Calculated properties

1. TeO2 (P212121): r2SCAN+rVV10 E_f -1.14 eV atom⁻¹; vs measured: TeO2 (P41212): formation enthalpy = -77.75 kcal/mol (298 K)
2. orthorhombic Bi2Mg10Te7 (Imm2, no. 44): r2SCAN+rVV10 V/N 32.8 Å³/atom
3. orthorhombic Sn12Ge12O47S (Amm2, no. 38): B3LYP calculated band-gap energy 1.98 eV
4. Y2Ge3Te6 (C2/m): r2SCAN+rVV10 V/N 30.8 Å³/atom
5. rhombohedral Cu2MnN2 (R-3m, no. 166), double counting: following, kelvin: 600: r2SCAN+DMFT at 600 K magnetic-ion share of the DMFT DOS at the gap edge where that share is smaller (0 if gapless or if a wide band sets the gap) 0.00 %
6. rhombohedral HgTiO3(11-23) (R-3, no. 148), on: cation: r2SCAN+U adsorption energy E_ads of H2O on a surface metal or metalloid cation -0.74 eV, adsorption energy E_ads of NH3 on a surface metal or metalloid cation -0.83 eV, cation-site adsorption energy of H2O relative to that of NH3 0.09 eV
7. BiAsO3 (I41md): r2SCAN mass per unit volume 6.42 g/cc, ΔE vs. competing phases 62 meV/atom, E_coh 4.02 eV atom⁻¹
8. Zr2NbSi2 (P4/mbm): r2SCAN with the RPA's correction RPA-corrected average energy of a set of vacancies 3.32 eV